Computed values

G0W0@ωB97X-D3(BJ)//ωB97X-D3(BJ) run on gaseous AlF(OH), name: fluoro(hydroxo)aluminium (remark: not checked against measurements) finished: binding energy of occupied level 7, counted from the highest, with levels of like energy grouped = 17.9 eV, binding energy of occupied level 8, counted from the highest, with levels of like energy grouped = 31.0 eV, binding energy of occupied level 9, counted from the highest, with levels of like energy grouped = 35.8 eV
G0W0@ωB97X-D3(BJ)//ωB97X-D3(BJ) run on gaseous RuH(PF3), name: hydrido(trifluorophosphine)ruthenium (remark: not checked against measurements) finished: binding energy of occupied level 7, counted from the highest, with levels of like energy grouped = 11.5 eV, binding energy of occupied level 8, counted from the highest, with levels of like energy grouped = 12.9 eV, binding energy of occupied level 9, counted from the highest, with levels of like energy grouped = 15.1 eV, binding energy of occupied level 10, counted from the highest, with levels of like energy grouped = 15.6 eV, binding energy of occupied level 11, counted from the highest, with levels of like energy grouped = 16.7 eV, binding energy of occupied level 12, counted from the highest, with levels of like energy grouped = 17.9 eV
G0W0@ωB97X-D3(BJ)//ωB97X-D3(BJ) run on gaseous MoF4(OH), name: tetrafluoro(hydroxo)molybdenum (remark: not checked against measurements) finished: binding energy of occupied level 7, counted from the highest, with levels of like energy grouped = 14.9 eV, binding energy of occupied level 8, counted from the highest, with levels of like energy grouped = 15.4 eV, binding energy of occupied level 9, counted from the highest, with levels of like energy grouped = 15.8 eV, binding energy of occupied level 10, counted from the highest, with levels of like energy grouped = 16.3 eV, binding energy of occupied level 11, counted from the highest, with levels of like energy grouped = 16.8 eV, binding energy of occupied level 12, counted from the highest, with levels of like energy grouped = 17.2 eV
G0W0@ωB97X-D3(BJ)//ωB97X-D3(BJ) run on gaseous WOCl3, name: trichlorooxotungsten (remark: not checked against measurements) finished: binding energy of occupied level 7, counted from the highest, with levels of like energy grouped = 13.2 eV, binding energy of occupied level 8, counted from the highest, with levels of like energy grouped = 13.3 eV, binding energy of occupied level 9, counted from the highest, with levels of like energy grouped = 13.6 eV, binding energy of occupied level 10, counted from the highest, with levels of like energy grouped = 14.1 eV, binding energy of occupied level 11, counted from the highest, with levels of like energy grouped = 14.5 eV, binding energy of occupied level 12, counted from the highest, with levels of like energy grouped = 14.6 eV
G0W0@ωB97X-D3(BJ)//ωB97X-D3(BJ) run on gaseous SiMe2(SH), name: dimethyl(sulfanyl)silicon (remark: not checked against measurements) finished: binding energy of occupied level 7, counted from the highest, with levels of like energy grouped = 13.6 eV, binding energy of occupied level 8, counted from the highest, with levels of like energy grouped = 14.3 eV, binding energy of occupied level 9, counted from the highest, with levels of like energy grouped = 14.7 eV, binding energy of occupied level 10, counted from the highest, with levels of like energy grouped = 15.7 eV, binding energy of occupied level 11, counted from the highest, with levels of like energy grouped = 16.1 eV, binding energy of occupied level 12, counted from the highest, with levels of like energy grouped = 22.4 eV
G0W0@ωB97X-D3(BJ)//ωB97X-D3(BJ) run on gaseous Co(CF3)(CO)4, name: tetracarbonyl(trifluoromethyl)cobalt (remark: not checked against measurements) finished: binding energy of occupied level 7, counted from the highest, with levels of like energy grouped = 15.7 eV, binding energy of occupied level 8, counted from the highest, with levels of like energy grouped = 16.1 eV, binding energy of occupied level 9, counted from the highest, with levels of like energy grouped = 16.2 eV, binding energy of occupied level 10, counted from the highest, with levels of like energy grouped = 16.6 eV, binding energy of occupied level 11, counted from the highest, with levels of like energy grouped = 17.3 eV, binding energy of occupied level 12, counted from the highest, with levels of like energy grouped = 18.6 eV
G0W0@ωB97X-D3(BJ)//ωB97X-D3(BJ) run on gaseous SiMe3(acac), name: (acetylacetonato)trimethylsilane finished: binding energy of occupied level 7, counted from the highest, with levels of like energy grouped = 13.2 eV, binding energy of occupied level 8, counted from the highest, with levels of like energy grouped = 13.7 eV, binding energy of occupied level 9, counted from the highest, with levels of like energy grouped = 14.0 eV, binding energy of occupied level 10, counted from the highest, with levels of like energy grouped = 14.3 eV, binding energy of occupied level 11, counted from the highest, with levels of like energy grouped = 14.3 eV, binding energy of occupied level 12, counted from the highest, with levels of like energy grouped = 14.5 eV
G0W0@ωB97X-D3(BJ)//ωB97X-D3(BJ) run on gaseous BMe2(OH), name: hydroxydimethylborane finished: binding energy of occupied level 7, counted from the highest, with levels of like energy grouped = 15.3 eV, binding energy of occupied level 8, counted from the highest, with levels of like energy grouped = 18.7 eV
G0W0@ωB97X-D3(BJ)//ωB97X-D3(BJ) run on gaseous Hf(NMe2)3(OiPr), name: tris(dimethylamido)(isopropoxo)hafnium (remark: not checked against measurements) finished: binding energy of occupied level 7, counted from the highest, with levels of like energy grouped = 13.6 eV, binding energy of occupied level 8, counted from the highest, with levels of like energy grouped = 14.7 eV, binding energy of occupied level 9, counted from the highest, with levels of like energy grouped = 15.2 eV, binding energy of occupied level 10, counted from the highest, with levels of like energy grouped = 15.3 eV, binding energy of occupied level 11, counted from the highest, with levels of like energy grouped = 15.7 eV, binding energy of occupied level 12, counted from the highest, with levels of like energy grouped = 16.0 eV
G0W0@ωB97X-D3(BJ)//ωB97X-D3(BJ) run on gaseous Ir(Me-amd)(cod), name: (1,5-cyclooctadiene)(N,N'-dimethylacetamidinato)iridium (remark: not checked against measurements) finished: binding energy of occupied level 7, counted from the highest, with levels of like energy grouped = 10.9 eV, binding energy of occupied level 8, counted from the highest, with levels of like energy grouped = 11.0 eV, binding energy of occupied level 9, counted from the highest, with levels of like energy grouped = 11.9 eV, binding energy of occupied level 10, counted from the highest, with levels of like energy grouped = 12.4 eV, binding energy of occupied level 11, counted from the highest, with levels of like energy grouped = 13.5 eV, binding energy of occupied level 12, counted from the highest, with levels of like energy grouped = 13.7 eV
G0W0@ωB97X-D3(BJ)//ωB97X-D3(BJ) run on gaseous ReO3(NH2), name: amidotrioxorhenium (remark: not checked against measurements) finished: binding energy of occupied level 7, counted from the highest, with levels of like energy grouped = 15.1 eV, binding energy of occupied level 8, counted from the highest, with levels of like energy grouped = 15.7 eV, binding energy of occupied level 9, counted from the highest, with levels of like energy grouped = 16.6 eV, binding energy of occupied level 10, counted from the highest, with levels of like energy grouped = 18.5 eV, binding energy of occupied level 11, counted from the highest, with levels of like energy grouped = 28.0 eV, binding energy of occupied level 12, counted from the highest, with levels of like energy grouped = 29.1 eV
G0W0@ωB97X-D3(BJ)//ωB97X-D3(BJ) run on gaseous ReI, name: rhenium monoiodide (remark: not checked against measurements; a ground state's spin is unsure) finished: binding energy of occupied level 7, counted from the highest, with levels of like energy grouped = 11.5 eV, binding energy of occupied level 8, counted from the highest, with levels of like energy grouped = 12.2 eV, binding energy of occupied level 9, counted from the highest, with levels of like energy grouped = 20.1 eV, binding energy of occupied level 10, counted from the highest, with levels of like energy grouped = 20.6 eV
G0W0@ωB97X-D3(BJ)//ωB97X-D3(BJ) run on gaseous SiFBr2, name: dibromofluorosilyl radical (remark: not checked against measurements) finished: binding energy of occupied level 7, counted from the highest, with levels of like energy grouped = 13.5 eV, binding energy of occupied level 8, counted from the highest, with levels of like energy grouped = 15.3 eV, binding energy of occupied level 9, counted from the highest, with levels of like energy grouped = 15.8 eV, binding energy of occupied level 10, counted from the highest, with levels of like energy grouped = 16.6 eV, binding energy of occupied level 11, counted from the highest, with levels of like energy grouped = 19.0 eV, binding energy of occupied level 12, counted from the highest, with levels of like energy grouped = 24.7 eV
G0W0@ωB97X-D3(BJ)//ωB97X-D3(BJ) run on gaseous SF3Cl, name: chlorotrifluorosulfur finished: binding energy of occupied level 7, counted from the highest, with levels of like energy grouped = 16.3 eV, binding energy of occupied level 8, counted from the highest, with levels of like energy grouped = 17.6 eV, binding energy of occupied level 9, counted from the highest, with levels of like energy grouped = 19.0 eV, binding energy of occupied level 10, counted from the highest, with levels of like energy grouped = 19.8 eV, binding energy of occupied level 11, counted from the highest, with levels of like energy grouped = 19.9 eV
G0W0@ωB97X-D3(BJ)//ωB97X-D3(BJ) run on gaseous iPrCp, name: isopropylcyclopentadienyl radical (remark: not checked against measurements) finished: binding energy of occupied level 7, counted from the highest, with levels of like energy grouped = 12.5 eV, binding energy of occupied level 8, counted from the highest, with levels of like energy grouped = 12.9 eV, binding energy of occupied level 9, counted from the highest, with levels of like energy grouped = 13.1 eV, binding energy of occupied level 10, counted from the highest, with levels of like energy grouped = 13.2 eV, binding energy of occupied level 11, counted from the highest, with levels of like energy grouped = 13.8 eV, binding energy of occupied level 12, counted from the highest, with levels of like energy grouped = 14.5 eV
G0W0@ωB97X-D3(BJ)//ωB97X-D3(BJ) run on gaseous SiCpMe2, name: (cyclopentadienyl)dimethylsilicon (remark: not checked against measurements) finished: binding energy of occupied level 7, counted from the highest, with levels of like energy grouped = 12.8 eV, binding energy of occupied level 8, counted from the highest, with levels of like energy grouped = 13.4 eV, binding energy of occupied level 9, counted from the highest, with levels of like energy grouped = 13.7 eV, binding energy of occupied level 10, counted from the highest, with levels of like energy grouped = 13.9 eV, binding energy of occupied level 11, counted from the highest, with levels of like energy grouped = 14.0 eV, binding energy of occupied level 12, counted from the highest, with levels of like energy grouped = 14.4 eV
G0W0@ωB97X-D3(BJ)//ωB97X-D3(BJ) run on gaseous RuS, name: ruthenium monosulfide (remark: not checked against measurements) finished: binding energy of occupied level 7, counted from the highest, with levels of like energy grouped = 10.4 eV, binding energy of occupied level 8, counted from the highest, with levels of like energy grouped = 11.4 eV, binding energy of occupied level 9, counted from the highest, with levels of like energy grouped = 11.8 eV, binding energy of occupied level 10, counted from the highest, with levels of like energy grouped = 19.2 eV, binding energy of occupied level 11, counted from the highest, with levels of like energy grouped = 20.5 eV
G0W0@ωB97X-D3(BJ)//ωB97X-D3(BJ) run on gaseous BCl(OMe), name: chloro(methoxo)boron (remark: not checked against measurements) finished: binding energy of occupied level 7, counted from the highest, with levels of like energy grouped = 13.7 eV, binding energy of occupied level 8, counted from the highest, with levels of like energy grouped = 14.9 eV, binding energy of occupied level 9, counted from the highest, with levels of like energy grouped = 15.4 eV, binding energy of occupied level 10, counted from the highest, with levels of like energy grouped = 16.6 eV, binding energy of occupied level 11, counted from the highest, with levels of like energy grouped = 16.7 eV, binding energy of occupied level 12, counted from the highest, with levels of like energy grouped = 18.4 eV
G0W0@ωB97X-D3(BJ)//ωB97X-D3(BJ) run on gaseous Fe(chd)(CO)2, name: dicarbonyl(1,3-cyclohexadiene)iron (remark: not checked against measurements; a ground state's spin is unsure) finished: binding energy of occupied level 7, counted from the highest, with levels of like energy grouped = 11.9 eV, binding energy of occupied level 8, counted from the highest, with levels of like energy grouped = 12.7 eV, binding energy of occupied level 9, counted from the highest, with levels of like energy grouped = 13.8 eV, binding energy of occupied level 10, counted from the highest, with levels of like energy grouped = 14.3 eV, binding energy of occupied level 11, counted from the highest, with levels of like energy grouped = 14.4 eV, binding energy of occupied level 12, counted from the highest, with levels of like energy grouped = 14.9 eV
G0W0@ωB97X-D3(BJ)//ωB97X-D3(BJ) run on gaseous IrCp(CO)2, name: dicarbonyl(cyclopentadienyl)iridium (remark: not checked against measurements) finished: binding energy of occupied level 7, counted from the highest, with levels of like energy grouped = 13.8 eV, binding energy of occupied level 8, counted from the highest, with levels of like energy grouped = 14.3 eV, binding energy of occupied level 9, counted from the highest, with levels of like energy grouped = 14.7 eV, binding energy of occupied level 10, counted from the highest, with levels of like energy grouped = 15.1 eV, binding energy of occupied level 11, counted from the highest, with levels of like energy grouped = 15.6 eV, binding energy of occupied level 12, counted from the highest, with levels of like energy grouped = 16.1 eV
G0W0@ωB97X-D3(BJ)//ωB97X-D3(BJ) run on gaseous WH2F3, name: trifluorodihydridotungsten (remark: not checked against measurements) finished: binding energy of occupied level 7, counted from the highest, with levels of like energy grouped = 15.6 eV, binding energy of occupied level 8, counted from the highest, with levels of like energy grouped = 16.1 eV, binding energy of occupied level 9, counted from the highest, with levels of like energy grouped = 17.2 eV, binding energy of occupied level 10, counted from the highest, with levels of like energy grouped = 18.0 eV, binding energy of occupied level 11, counted from the highest, with levels of like energy grouped = 36.0 eV, binding energy of occupied level 12, counted from the highest, with levels of like energy grouped = 36.6 eV
G0W0@ωB97X-D3(BJ)//ωB97X-D3(BJ) run on gaseous TeO, name: tellurium monoxide (remark: not checked against measurements) finished: binding energy of occupied level 7, counted from the highest, with levels of like energy grouped = 28.0 eV, binding energy of occupied level 8, counted from the highest, with levels of like energy grouped = 29.6 eV
G0W0@ωB97X-D3(BJ)//ωB97X-D3(BJ) run on gaseous Co(acac)(C4H6), name: (acetylacetonato)(butadiene)cobalt (remark: not checked against measurements; spin-contaminated) finished: binding energy of occupied level 7, counted from the highest, with levels of like energy grouped = 9.5 eV, binding energy of occupied level 8, counted from the highest, with levels of like energy grouped = 9.5 eV, binding energy of occupied level 9, counted from the highest, with levels of like energy grouped = 9.8 eV, binding energy of occupied level 10, counted from the highest, with levels of like energy grouped = 9.8 eV, binding energy of occupied level 11, counted from the highest, with levels of like energy grouped = 9.9 eV, binding energy of occupied level 12, counted from the highest, with levels of like energy grouped = 10.7 eV
G0W0@ωB97X-D3(BJ)//ωB97X-D3(BJ) run on gaseous Rh(Me-amd)(C2H4), name: (N,N'-dimethylacetamidinato)(ethylene)rhodium (remark: not checked against measurements) finished: binding energy of occupied level 7, counted from the highest, with levels of like energy grouped = 11.5 eV, binding energy of occupied level 8, counted from the highest, with levels of like energy grouped = 11.9 eV, binding energy of occupied level 9, counted from the highest, with levels of like energy grouped = 12.3 eV, binding energy of occupied level 10, counted from the highest, with levels of like energy grouped = 13.5 eV, binding energy of occupied level 11, counted from the highest, with levels of like energy grouped = 14.1 eV, binding energy of occupied level 12, counted from the highest, with levels of like energy grouped = 14.4 eV
G0W0@ωB97X-D3(BJ)//ωB97X-D3(BJ) run on gaseous GeFBr3, name: tribromofluorogermane finished: binding energy of occupied level 7, counted from the highest, with levels of like energy grouped = 15.7 eV, binding energy of occupied level 8, counted from the highest, with levels of like energy grouped = 18.8 eV
G0W0@ωB97X-D3(BJ)//ωB97X-D3(BJ) run on gaseous TaF4(NHtBu), name: (tert-butylamido)tetrafluorotantalum (remark: not checked against measurements) finished: binding energy of occupied level 7, counted from the highest, with levels of like energy grouped = 14.3 eV, binding energy of occupied level 8, counted from the highest, with levels of like energy grouped = 14.4 eV, binding energy of occupied level 9, counted from the highest, with levels of like energy grouped = 14.8 eV, binding energy of occupied level 10, counted from the highest, with levels of like energy grouped = 14.9 eV, binding energy of occupied level 11, counted from the highest, with levels of like energy grouped = 15.0 eV, binding energy of occupied level 12, counted from the highest, with levels of like energy grouped = 15.3 eV
G0W0@ωB97X-D3(BJ)//ωB97X-D3(BJ) run on gaseous PMe2(NEtMe), name: (ethylmethylamino)dimethylphosphine finished: binding energy of occupied level 7, counted from the highest, with levels of like energy grouped = 13.8 eV, binding energy of occupied level 8, counted from the highest, with levels of like energy grouped = 14.1 eV, binding energy of occupied level 9, counted from the highest, with levels of like energy grouped = 14.5 eV, binding energy of occupied level 10, counted from the highest, with levels of like energy grouped = 14.7 eV, binding energy of occupied level 11, counted from the highest, with levels of like energy grouped = 15.2 eV, binding energy of occupied level 12, counted from the highest, with levels of like energy grouped = 15.9 eV
G0W0@ωB97X-D3(BJ)//ωB97X-D3(BJ) run on gaseous SiCl(OH)2, name: chlorodihydroxosilicon (remark: not checked against measurements) finished: binding energy of occupied level 7, counted from the highest, with levels of like energy grouped = 13.5 eV, binding energy of occupied level 8, counted from the highest, with levels of like energy grouped = 14.0 eV, binding energy of occupied level 9, counted from the highest, with levels of like energy grouped = 14.4 eV, binding energy of occupied level 10, counted from the highest, with levels of like energy grouped = 14.5 eV, binding energy of occupied level 11, counted from the highest, with levels of like energy grouped = 15.9 eV, binding energy of occupied level 12, counted from the highest, with levels of like energy grouped = 16.3 eV
G0W0@ωB97X-D3(BJ)//ωB97X-D3(BJ) run on gaseous Ru(C2H4)(CO), name: carbonyl(ethylene)ruthenium (remark: not checked against measurements; a ground state's spin is unsure) finished: binding energy of occupied level 7, counted from the highest, with levels of like energy grouped = 14.3 eV, binding energy of occupied level 8, counted from the highest, with levels of like energy grouped = 14.5 eV, binding energy of occupied level 9, counted from the highest, with levels of like energy grouped = 14.7 eV, binding energy of occupied level 10, counted from the highest, with levels of like energy grouped = 15.8 eV, binding energy of occupied level 11, counted from the highest, with levels of like energy grouped = 17.9 eV, binding energy of occupied level 12, counted from the highest, with levels of like energy grouped = 19.2 eV
G0W0@ωB97X-D3(BJ)//ωB97X-D3(BJ) run on gaseous WO2(NEtMe)2, name: bis(ethylmethylamido)dioxotungsten (remark: not checked against measurements) finished: binding energy of occupied level 7, counted from the highest, with levels of like energy grouped = 12.3 eV, binding energy of occupied level 8, counted from the highest, with levels of like energy grouped = 12.6 eV, binding energy of occupied level 9, counted from the highest, with levels of like energy grouped = 12.7 eV, binding energy of occupied level 10, counted from the highest, with levels of like energy grouped = 12.9 eV, binding energy of occupied level 11, counted from the highest, with levels of like energy grouped = 13.4 eV, binding energy of occupied level 12, counted from the highest, with levels of like energy grouped = 13.6 eV
G0W0@ωB97X-D3(BJ)//ωB97X-D3(BJ) run on gaseous ZrF2(OH)2, name: difluorodihydroxozirconium (remark: not checked against measurements) finished: binding energy of occupied level 7, counted from the highest, with levels of like energy grouped = 30.7 eV, binding energy of occupied level 8, counted from the highest, with levels of like energy grouped = 34.8 eV, binding energy of occupied level 9, counted from the highest, with levels of like energy grouped = 39.1 eV, binding energy of occupied level 10, counted from the highest, with levels of like energy grouped = 39.6 eV
G0W0@ωB97X-D3(BJ)//ωB97X-D3(BJ) run on gaseous C2F3I, name: trifluoroiodoethylene finished: binding energy of occupied level 7, counted from the highest, with levels of like energy grouped = 17.1 eV, binding energy of occupied level 8, counted from the highest, with levels of like energy grouped = 17.1 eV, binding energy of occupied level 9, counted from the highest, with levels of like energy grouped = 18.8 eV, binding energy of occupied level 10, counted from the highest, with levels of like energy grouped = 19.7 eV